Computed values

Ni2PF (No. 166) by DFT (PBEsol) -> theoretical density 6.460 g/cm3, average nearest-neighbor distance ⟨dNN⟩ 2.231 Å, lattice parameter a 2.823 Å, lattice parameter c 18.70 Å, mean distance between the nickel site and the 6 closest atoms 2.256 Å
GeHfO4 (No. 4) by DFT (PBE) -> theoretical density 3.410 g/cm3, average nearest-neighbor distance ⟨dNN⟩ 1.782 Å, lattice parameter a 6.008 Å, b 9.801 Å, lattice parameter c 6.014 Å, lattice angle β of the conventional cell 119.9 degrees
PdCoOSe (No. 160) by DFT (PBEsol) -> theoretical density 7.873 g/cm3, average nearest-neighbor distance ⟨dNN⟩ 2.051 Å, lattice parameter a 3.102 Å, lattice parameter c 19.77 Å, mean distance between the selenium site and the 4 closest atoms 2.266 Å
Ti-Co-Be compound TiCo2Be (No. 225) by DFT (PBE) -> theoretical density 6.657 g/cm3, average nearest-neighbor distance ⟨dNN⟩ 2.419 Å, lattice parameter a 5.587 Å, mean distance between the beryllium site and the 8 closest atoms 2.419 Å
ordered ZnSe0.8Te0.2 (No. 119) by DFT (r2SCAN) -> theoretical density 5.367 g/cm3, average nearest-neighbor distance ⟨dNN⟩ 2.480 Å, lattice parameter a 4.077 Å, lattice parameter c 28.68 Å, mean distance between the zinc site and the 4 closest atoms 2.493 Å
K2SnWO6 (potassium tin tungsten oxide) (No. 225) by DFT (r2SCAN) -> theoretical density 6.228 g/cm3, average nearest-neighbor distance ⟨dNN⟩ 2.119 Å, lattice parameter a 7.981 Å, d_avg (K site to first-shell neighbours) 2.823 Å
Sc4C2Ge (No. 160) by rev-vdW-DF2 -> theoretical density 3.547 g/cm3, average nearest-neighbor distance ⟨dNN⟩ 2.304 Å, lattice parameter a 3.661 Å, d_avg (Sc site to first-shell neighbours) 2.289 Å
HfW2CN2 (No. 164) by DFT (PBEsol) -> theoretical density 15.45 g/cm3, average nearest-neighbor distance ⟨dNN⟩ 2.187 Å, lattice parameter a 3.103 Å, lattice parameter c 7.557 Å, mean distance between the tungsten site and the 6 closest atoms 2.184 Å
Nb2WCrN4 (niobium tungsten chromium nitride) (No. 25) by DFT (PBEsol) -> theoretical density 10.03 g/cm3, average nearest-neighbor distance ⟨dNN⟩ 2.147 Å
Ag2ZrWS6 (R3) by DFT (PBE) -> theoretical density 5.437 g/cm3, average nearest-neighbor distance ⟨dNN⟩ 2.391 Å, lattice parameter a 6.465 Å, lattice parameter c 17.29 Å, mean distance between the zirconium site and the 6 closest atoms 2.604 Å
SbB2N3 (No. 164) by rev-vdW-DF2 -> theoretical density 4.189 g/cm3, average nearest-neighbor distance ⟨dNN⟩ 1.724 Å, lattice parameter a 2.737 Å, lattice parameter c 22.65 Å, mean distance between the antimony site and the 3 closest atoms 2.012 Å
ScAl2BN4 (P3m1) by rev-vdW-DF2 -> theoretical density 4.052 g/cm3, average nearest-neighbor distance ⟨dNN⟩ 2.004 Å, lattice parameter a 2.849 Å, lattice parameter c 9.664 Å, mean distance between the scandium site and the 3 closest atoms 2.178 Å